At the G₀W₀@r²SCAN, before the exciton level, Li4ZrTiO6 [#12] shows a calculated band gap by G0W0, before the exciton of 4.95 eV.
According to G₀W₀@r²SCAN, before the exciton, Y(BH4)Br2 [I222] has a calculated band gap by G0W0, before the exciton of 5.81 eV.
According to G₀W₀@r²SCAN, before the exciton, LaY4N5 [R-3m] has a calculated band gap by G0W0, before the exciton of 0.82 eV.
According to G₀W₀@r²SCAN, before the exciton, Ba2LuTaO6 [#225] has a calculated band gap by G0W0, before the exciton of 5.56 eV.
At the G₀W₀@r²SCAN, before the exciton level, Ba2AsBr [R-3m] shows a calculated band gap by G0W0, before the exciton of 2.27 eV.
At the G₀W₀@r²SCAN, before the exciton level, MgSi(OH)6 [P21] shows a calculated band gap by G0W0, before the exciton of 9.48 eV.
At the G₀W₀@r²SCAN, before the exciton level, Rb2PtC2 [P-3m1] shows a calculated band gap by G0W0, before the exciton of 2.09 eV.
According to G₀W₀@r²SCAN, before the exciton, K2MgCdBr6 [#31] has a calculated band gap by G0W0, before the exciton of 5.68 eV.
At the G₀W₀@r²SCAN, before the exciton level, orthorhombic perovskite SrSnO3 [#62] shows a calculated band gap by G0W0, before the exciton of 4.20 eV.
According to G₀W₀@r²SCAN, before the exciton, Ca2SiB2O7 [#15] has a calculated band gap by G0W0, before the exciton of 8.30 eV.
At the G₀W₀@r²SCAN, before the exciton level, MgGaSe2Br [P3m1] shows a calculated band gap by G0W0, before the exciton of 2.66 eV.
At the G₀W₀@r²SCAN, before the exciton level, CsKS [#129] shows a calculated band gap by G0W0, before the exciton of 4.19 eV.
At the G₀W₀@r²SCAN, before the exciton level, Rb4CdCl6 [#167] shows a calculated band gap by G0W0, before the exciton of 7.02 eV.
At the G₀W₀@r²SCAN, before the exciton level, Cu2SnBr6 [#2] shows a calculated band gap by G0W0, before the exciton of 0.41 eV.
At the G₀W₀@r²SCAN, before the exciton level, Ba2LuVO6 [#225] shows a calculated band gap by G0W0, before the exciton of 2.90 eV.
According to G₀W₀@r²SCAN, before the exciton, Ba2SnOS3 [#40] has a calculated band gap by G0W0, before the exciton of 4.47 eV.